formula, case, method, remark, result
"fluorinated wurtzite ZnO(10-10), with 11.9 F per nm²", "F atom (bonded to 3 Zn of the surface) of reacted HF (split into F (on Zn) and H (on O)), coverage 0.75 per nm²", HSE06 ΔSCF on r2SCAN+rVV10 geometries, "not checked against measurements; the surface is metastable, as it has a lower form; other products may be lower", ΔBE(F 1s) vs. F bonded to H in HF(g) -2.76 eV
α-cristobalite SiO2(101) surface with 2.4 OSi(CH3)3 and 2.4 OH groups per nm², "F atom (in C4F6; bonded to C; F-C 1.38 Å; one of 3 alike) of reacted hexafluorobutadiene (turned into C5H3F6 (with CH3 from the slab, on Si)), coverage 0.61 per nm²", HSE06 ΔSCF on r2SCAN+rVV10 geometries, not checked against measurements; one of several forms of this termination; other products may be lower, F 1s core-level shift vs. the mean of the 6 F atoms bonded to C in gas-phase C4F6 -2.81 eV
amorphous HfO2 with 6.7 F atoms/nm², "F atom (bonded to Hf of the surface) of reacted ClF3 (split into ClF2 (on Hf) and F (on Hf)), coverage 0.84 per nm²", HSE06 ΔSCF on r2SCAN+rVV10 geometries, "not checked against measurements; one small patch, and a learned potential made the glass; the surface is metastable, as it has a lower form; other products may be lower", F 1s core-level shift vs. the mean of the 3 F atoms bonded to Cl in gas-phase ClF3 -3.47 eV
clean (10-10) surface of GaN, "F atom (bonded to Ga of the surface; F-surface Ga 1.78 Å) of reacted SF6 (split into F3S (on N), F (on N) and 2 × F (on Ga)), coverage 1.01 per nm²", PBEsol ΔSCF on r2SCAN+rVV10 geometries, not checked against measurements; other products may be lower, ΔBE(F 1s) vs. F bonded to S in SF6(g) -6.07 eV